Computed values

Q: What does DD-RSH-CAM give for Cr_As in monoclinic As₂Se₃ (P2₁/c) (occupying 4e with 3 Se neighbours at an average 2.42 Å) (remark: this method missed its lab check on levels)?
A: The 300 K emission peak width (FWHM) for capture of a CBM electron by the 0 charge state is 0.32 eV.

Q: What does HSE06 give for Pb_Mg in cubic MgZn₇Se₈ (F4̄3m) (alloy with ordered site occupancies)?
A: The 300 K emission peak width (FWHM) for capture of a CBM electron by the +1 charge state is 0.31 eV.

Task: estimate the DD-RSH-CAM result for Mnᵢ in sphalerite ZnSe (remark: a lower state may be missing; this method missed its lab check on levels).
Answer: FWHM at 300 K of the luminescence from hole capture by a centre of charge +1 0.55 eV

Task: estimate the DD-RSH-CAM result for As on S's site in Ge4SeS3 (P-1) (an ordered alloy, on the 2i site with 3 Ge neighbours at a mean 2.44 Å) (remark: may be too deep; a charge may not be stable; this method missed its lab check on levels).
Answer: 300 K emission peak width (FWHM) for capture of a CBM electron by the 0 charge state 0.24 eV

Task: estimate the DD-RSH-CAM result for interstitial Ru in luzonite Ga3AlAs4 (P-43m) (an ordered alloy) (remark: a lower state may be missing; this method missed its lab check on levels).
Answer: 300 K emission peak width (FWHM) for capture of a CBM electron by the +1 charge state 0.24 eV

Q: What does DD-RSH-CAM give for Niᵢ in tetragonal MgZnSe₂ (P4̄m2) (alloy with ordered site occupancies) (remark: a lower state may be missing; this method missed its lab check on levels)?
A: The 300 K emission peak width (FWHM) for capture of a CBM electron by the +2 charge state is 0.35 eV.

Task: estimate the HSE06 result for Mo on Ti's site in anatase TiO2 (I41/amd).
Answer: FWHM at 300 K of the luminescence from hole capture by a centre of charge +1 0.70 eV

Task: estimate the HSE06 result for Pd_Ge in alpha-GeSe.
Answer: 300 K emission peak width (FWHM) for capture of a CBM electron by the 0 charge state 0.26 eV

Task: estimate the HSE06 result for Rh_Mo in 2H-MoSe₂.
Answer: FWHM at 300 K of the luminescence from hole capture by a centre of charge -1 0.17 eV

Task: estimate the DD-RSH-CAM result for Hf on Zn's site in zinc-blende ZnS (F-43m).
Answer: FWHM at 300 K of the luminescence from hole capture by a centre of charge +1 0.36 eV

Q: What does HSE06 give for Bᵢ in cubic Al₄Sb₃As (P4̄3m) (alloy with ordered site occupancies) (remark: a lower state may be missing; a charge may not be stable; this method missed its lab check on levels)?
A: The FWHM at 300 K of the luminescence from hole capture by a centre of charge 0 is 0.37 eV.

Task: estimate the HSE06 result for Ti_Zn in cubic MgZn₃Se₄ (P4̄3m) (alloy with ordered site occupancies) (remark: this method missed its lab check on levels).
Answer: FWHM at 300 K of the luminescence from hole capture by a centre of charge 0 0.33 eV

Task: estimate the HSE06 result for Fe on Cd's site in Mg3CdTe4 (P-43m) (an ordered alloy) (remark: this method missed its lab check on levels).
Answer: 300 K emission peak width (FWHM) for capture of a CBM electron by the +1 charge state 0.29 eV

Task: estimate the HSE06 result for Nb on Al's site in ScAl7N8 (Cm) (an ordered alloy, on the 2a site with 4 N neighbours at a mean 1.91 Å).
Answer: FWHM at 300 K of the luminescence from hole capture by a centre of charge +1 0.64 eV

Q: What does DD-RSH-CAM give for Fe_Al in tetragonal Al₂SbAs (P4̄m2) (alloy with ordered site occupancies) (remark: may be too deep; this method missed its lab check on levels)?
A: The 300 K emission peak width (FWHM) for capture of a CBM electron by the 0 charge state is 0.22 eV.

Q: What does DD-RSH-CAM give for Nb_Zn in cubic Zn₄SeS₃ (P4̄3m) (alloy with ordered site occupancies)?
A: The 300 K emission peak width (FWHM) for capture of a CBM electron by the +2 charge state is 0.36 eV.